First-principles data

Formula, Space group, System, Method, Remark, Result
clean copper (110) surface, -, "ordered monolayer of the phosphonic acid C18H39O3P (R-PO(OH)2 → RPO3H* + ½ H2, R = octadecyl), 3.72 molecules per nm², 1 per cell", BEEF-vdW on rev-vdW-DF2 geometries, this kind of calculation missed its lab check; such changes were mostly too negative; a thicker slab binds a little more weakly, change in work function on coating -0.53 eV
Nb on W's site beside F on Se's site in free-standing monolayer 2H-WSe2, -, -, rev-vdW-DF2, not checked against measurements, binding energy (positive if they attract) (between neutral defects) 1.55 eV
non-polar orthorhombic HfO2 (space group Pbcn) doped with 6.25 cat.% La and charge-balanced by oxygen vacancies on 1.56% of oxygen sites, -, "clamped to the polar phase's (111) plane at +3% biaxial strain, in its own lowest orientation, one quasi-random Hf30La2O63 cell", DFT (r2SCAN), not checked against measurements, shortest edge of the pseudocubic cell 5.072 Å; middle edge of the pseudocubic cell 5.255 Å; longest edge of the pseudocubic cell 5.578 Å
β-Ga2O3, C2/m, "interstitial As, charge +5", hybrid DFT (HSE06), -, distance from As to O (the 2 nearest O) 1.82 Å; stretching force constant between As and O (the 2 nearest O) 11.1 eV/Å²; distance from As to O (the 3rd to 6th nearest O) 1.85 Å; stretching force constant between As and O (the 3rd to 6th nearest O) 7.6 eV/Å²
beta-Si3N4, P63/m, "Al on Si's site next to Al on Si's site, charge -1, spin 1/2, about Cs symmetry, nucleus: Si with 4 N at 1.69 to 1.75 Å, 4.4 Å from the atom with the most spin, mean of 2 alike", hybrid DFT (HSE06), -, net spin on the atom (in its Voronoi cell) 0.000 electrons
"Si2Cl6 adsorbed on hydroxylated wurtzite ZnO(0001), with 5.6 bridging OH per nm²", -, "coverage 0.92 per nm², intact", rev-vdW-DF2//r²SCAN+rVV10, "not checked against measurements; the slab has an unscreened polarization field; at best metastable, as a reacted form is lower in r2SCAN+rVV10; a bond of the surface opens", adsorption energy (negative if bound) -1.90 eV
Al3InP4, No. 215, "Ru interstitial, an ordered alloy", r²SCAN with HSE06 band edges, a lower state may be missing; less sure for a partly filled d or f shell; the host's gap may be too narrow, transition level above valence band (+2/+1) 0.81 eV; transition level below conduction band (+2/+1) 1.59 eV; transition level above valence band (+1/0) 1.28 eV; transition level below conduction band (+1/0) 1.12 eV
amorphous In-Ga-Zn oxide (In:Ga:Zn = 2:1:3), -, "Zn atom (neighbours O at 1.98, 2.16, 2.17, 2.25 and 2.37 Å; H at 1.74 Å; nearest metal Zn at 2.48 Å; 1.74 Å from the defect) at an O vacancy holding one H (charge +1; as H on metal; the missing O was bonded to 1 In, 1 Ga and 2 Zn; nearest metals Zn at 1.8 Å, Zn at 1.9 Å, In at 2.2 Å, Ga at 2.3 Å and Zn at 3.4 Å)", LAK on r²SCAN geometries, "such values missed their lab check; a learned potential made the glass; the sign means little, as η is near 1", quadrupole coupling C_Q of ⁶⁷Zn 9.4 MHz; field-gradient asymmetry η 0.99